Simulation summary

platinum (Pt) (Fm3̄m, No. 225) (-0.8% (001) biaxial strain) was studied in revTPSS, where its density of states N(E) averaged over approximately E_F ± 0.2 eV equals 1.738 states/eV per atom and its average electron speed at the Fermi level equals 4.366 10⁵ m/s. Within DFT-PBEsol, Mn4Fe4CO (Pmmm) is found to have a density of states N(E) averaged over approximately E_F ± 0.2 eV of 1.145 states/eV per atom, a spin polarization around the Fermi energy of -9.45 % and a largest atomic spin magnetic moment of 2.906 μ_B. neodymium monosulfide (NdS) (Fm3̄m, No. 225) (+1.2% strain applied along the [001] axis) was studied in PBEsol+U, where its density of states N(E) averaged over approximately E_F ± 0.2 eV equals 0.523 states/eV per atom, its average electron speed at the Fermi level equals 6.934 10⁵ m/s, its spin polarization around the Fermi energy equals 25.77 %, its largest atomic spin magnetic moment equals 2.946 μ_B, its strain energy equals 2.115 meV per atom and its longitudinal stress in uniaxial tension (+) or compression (−) equals 2.534 GPa. Ge2SiC (P3m1) was studied in r²SCAN+rVV10, where its density of states N(E) averaged over approximately E_F ± 0.2 eV equals 0.374 states/eV per atom and its average electron speed at the Fermi level equals 6.849 10⁵ m/s. Within rev-vdW-DF2, MoTaS₂Se₂ (P3m1, No. 156) (+2.25% [11̄00]/[112̄0] shear strain) is found to have a density of states N(E) averaged over approximately E_F ± 0.2 eV of 0.432 states/eV per atom, a strain energy of 2.119 meV per atom and a shear stress of 1.460 GPa. WTaN₂ (P3m1, No. 156) was studied in DFT-PBE, where its density of states N(E) averaged over approximately E_F ± 0.2 eV equals 0.624 states/eV per atom. AlGa (R3̄m, No. 166) (+3% equibiaxial strain in (101̄0), other strain components zero) was studied in DFT (LDA), where its density of states N(E) averaged over approximately E_F ± 0.2 eV equals 0.407 states/eV per atom and its ⟨σ_∥⟩ (tension positive) equals 3.771 GPa. Within DFT (LDA), NiTiSi₂ (P4/mmm, No. 123) (-3% (001) biaxial strain) is found to have a density of states N(E) averaged over approximately E_F ± 0.2 eV of 0.509 states/eV per atom, a strain energy of 22.41 meV per atom and a ⟨σ_∥⟩ (tension positive) of -10.89 GPa. Within DFT-PBE, WAsBr (P6̄m2, No. 187) is found to have a density of states N(E) averaged over approximately E_F ± 0.2 eV of 0.746 states/eV per atom. Fe₃Co (P4/mmm, No. 123) was studied in DFT-PBE, where its density of states N(E) averaged over approximately E_F ± 0.2 eV equals 0.487 states/eV per atom and its largest atomic spin magnetic moment equals 2.669 μ_B. NiPdCoMn (Pmm2, No. 25) (-1% (010) biaxial strain) was studied in WC, where its density of states N(E) averaged over approximately E_F ± 0.2 eV equals 0.894 states/eV per atom, its average electron speed at the Fermi level equals 2.601 10⁵ m/s, its spin polarization around the Fermi energy equals -28.86 % and its largest atomic spin magnetic moment equals 3.204 μ_B. BiNdNaI (P4/mmm, No. 123) was studied in DFT-PBE (remark: doubtful: the run may have ended in a false, metastable or unconverged electronic or spin state), where its density of states N(E) averaged over approximately E_F ± 0.2 eV equals 4.346 states/eV per atom, its average electron speed at the Fermi level equals 0.367 10⁵ m/s, its spin polarization around the Fermi energy equals 96.73 % and its largest atomic spin magnetic moment equals 3.137 μ_B. Re2SSeTe2 (P3m1) (on the lattice of W2SSeTe2) was studied in rev-vdW-DF2, where its density of states N(E) averaged over approximately E_F ± 0.2 eV equals 0.945 states/eV per atom. Within DFT-PBEsol, C11b CuHf₂ (+1.2% strain applied along the [001] axis) is found to have a density of states N(E) averaged over approximately E_F ± 0.2 eV of 0.493 states/eV per atom, an average electron speed at the Fermi level of 4.136 10⁵ m/s, a strain energy of 0.738 meV per atom and a longitudinal stress in uniaxial tension (+) or compression (−) of 1.280 GPa. Within DFT-PBE, Ru3Si (Fm-3m) is found to have a density of states N(E) averaged over approximately E_F ± 0.2 eV of 1.303 states/eV per atom, an average electron speed at the Fermi level of 2.396 10⁵ m/s, a spin polarization around the Fermi energy of 9.61 % and a largest atomic spin magnetic moment of 1.014 μ_B. When Si (Fd-3m) is measured, the shear modulus is 66.7 GPa (298 K, Voigt-Reuss-Hill average). When Si (phase not stated) is measured, the Young's modulus is 164 GPa (polycrystal, indentation modulus, as-grown fluidized-bed granules, nanoindentation) and the Poisson's ratio is 0.22 (isotropic average). silicon-II was studied in DFT-r2SCAN, where its density of states N(E) averaged over approximately E_F ± 0.2 eV equals 0.329 states/eV per atom, its average electron speed at the Fermi level equals 13.14 10⁵ m/s, its polycrystalline shear modulus in the Voigt-Reuss-Hill approximation equals 52.07 GPa, its E_VRH equals 134.8 GPa, its relative energy vs. the Cmcm polymorph equals 324.4 meV per atom and its Poisson's ratio (Voigt–Reuss–Hill average) equals 0.295.